DFT results

[r2SCAN+rVV10] MgHgTe2 (I-42d): K_0 = 41 GPa
[r2SCAN] orthorhombic W₅TiGe₂ (#51): K_0 = 228 GPa
[r2SCAN+rVV10] NiAsSe (Pmn21): K_0 = 116 GPa
[r2SCAN+rVV10] monoclinic Sb₃O₄F₇ (#11): K_0 = 32 GPa